First-principles data

## (100)-oriented intermetallic Rh₃In surface (space group I4/mmm), 3.9 Å film
r2SCAN+SOC results
surface energy: 1.85 J/m2

## (112̄0)-oriented intermetallic IrCo₃Ni₂ surface (space group P3m1), 5.1 Å film
DFT-LDA results
remark: doubtful: it includes the strain energy of another functional's geometry
surface energy: 3.35 J/m2

## (110)-oriented intermetallic V₃W surface (space group Fm3̄m), 8.5 Å film
r2SCAN+SOC results
remark: doubtful: it includes the strain energy of another functional's geometry
surface energy: 2.84 J/m2

## OsBiSe (osmium bismuth selenide) (space group P2₁/c), (010) face, 9.6 Å film
WC results
remark: doubtful: it includes the strain energy of another functional's geometry
surface energy: 1.08 J/m2

## SrPt2Ge (space group P63/mmc), (10-10) surface, 11.3 Å film
r2SCAN+SOC results
remark: doubtful: it includes the strain energy of another functional's geometry
surface energy: 1.39 J/m2

## Zr₂Mo₂C₃ (zirconium molybdenum carbide) (space group R3m), (112̄0) face, 6.3 Å film
PET-OMAD-S (machine-learned potential) results
surface energy: 2.69 J/m2

## CsAgCl2 (space group Cmcm), (001) surface, 5.5 Å film
r²SCAN results
surface energy: 0.17 J/m2

## Sc6In2O (space group Fm-3m), (111) surface, 20.5 Å film
DFT-LDA results
remark: doubtful: it includes the strain energy of another functional's geometry
surface energy: 1.49 J/m2

## (100)-oriented intermetallic Zr₂Al₃ surface (space group Fdd2), 9.6 Å film
GGA-PBEsol results
surface energy: 1.94 J/m2

## Ti3Pd2 (space group P4/mmm), (101) surface, 11.2 Å film
PET-OMat-S (machine-learned potential) results
surface energy: 1.82 J/m2

## (101)-oriented scheelite-type ZrGeO₄ surface, 8.8 Å film
rigid-ion Morse (force field) results
surface energy: 2.18 J/m2

## TiCrAlC (titanium chromium aluminum carbide) (space group P6̄m2), (112̄0) face, 7.3 Å film
DFT-LDA results
remark: doubtful: it includes the strain energy of another functional's geometry
surface energy: 3.02 J/m2

## (010)-oriented Y₂Se₂Te surface (space group Immm), 8.4 Å film
SCAN+rVV10 results
remark: doubtful: it includes the strain energy of another functional's geometry
surface energy: 0.50 J/m2

## MgZnSe2 (space group Pna21), (110) surface, 10.7 Å film
HSE results
surface energy: 0.56 J/m2

## (110)-oriented intermetallic TiNbRu₂ surface (space group P4/mmm), 8.6 Å film
PET-OMAD-S (machine-learned potential) results
surface energy: 2.34 J/m2

## LaCoN₃ (lanthanum cobalt nitride) (space group C2/m), (010) face, 4.0 Å film
r2SCAN+rVV10 results
surface energy: 0.87 J/m2

## (100)-oriented Au₂GeBi₂ surface (space group P1̄), 7.9 Å film
HSE12s results
remark: doubtful: it includes the strain energy of another functional's geometry
surface energy: 0.29 J/m2

## (010)-oriented RbSbF₃Br surface (space group P1̄), 13.6 Å film
SOGGA results
remark: doubtful: it includes the strain energy of another functional's geometry
surface energy: 0.16 J/m2

## HfNbN₂ (hafnium niobium nitride) (space group Pbcm), (010) face, 10.5 Å film
GGA-PBEsol results
surface energy: 2.32 J/m2

## (010)-oriented Sr₂ScSbO₆ surface (space group P2₁/c), 5.7 Å film
PET-OMAD-S (machine-learned potential) results
surface energy: 1.21 J/m2

## (001)-oriented intermetallic Mg₈AuAl₂ surface (space group Immm), 14.3 Å film
r²SCAN results
surface energy: 0.75 J/m2

## NaCdAs (sodium cadmium arsenide) (space group Pnma), (001) face, 16.0 Å film
HSE results
remark: doubtful: it includes the strain energy of another functional's geometry
surface energy: 0.47 J/m2

## HfTe₄ (hafnium telluride) (space group P4/mcc), (110) face, 18.4 Å film
r2SCAN+rVV10 results
surface energy: 0.30 J/m2

## (101)-oriented intermetallic Rh₅Zn surface (space group P4/mmm), 13.1 Å film
r²SCAN results
surface energy: 2.35 J/m2